Calculated properties

YScInN3 (010) [Pmmn, orthorhombic], 4.7 Å thick; HSE06; theoretical band gap 2.36 eV